| Formula | Space group | Functional | Remark | E_f [eV/atom] |
|---|---|---|---|---|
| Mn2GeS4 | I-42m, no. 121 | PET-OMat-S (machine-learned potential) | doubtful: it relaxed to a cell whose proportions differ from the given one's by over 8% | -0.49 |